formula & system & functional & remark & Ru 3d5/2 chemical shift referenced to the substrate's own Ru 3d5/2 line [eV] \\
\hline
clean (110) surface of RuAl & surface Ru atom (bonded to 6 Al and 4 Ru, and to 3 C of the adsorbate; 0.2 Å above the adsorbate-free surface's top heavy atom) beside reacted MgCp2 (split into C5H5Mg (on Al and Ru) and C5H5 (on Ru)), surface coverage 1.00 nm⁻² & RPBE ΔSCF on r²SCAN+rVV10 geometries & its lab check passed, but had no case like this; other products may be lower & 0.62 \\